Calculated properties

formula; symmetry; system; theory; result
tetragonal HfSi5N8; I-4, tetragonal; neutral N vacancy (next to 2 Si), 28-atom cell; HSE06@PBE; "calculated maximum gap around the Fermi energy 1.282 eV; calculated gap between the highest occupied and lowest unoccupied levels 0.894 eV; net spin magnetization integrated over the cell 1 μB; maximum local spin moment 0.124 μB"
Pb3Sn2SSe4; R3m; (11-20) surface, 6.4 Å film; r²SCAN; EA 3.86 eV